First-principles data

CsLiZrF6 [P312]; DFT-r2SCAN; lattice parameter along the a axis: 5.431 Å; c: 6.488 Å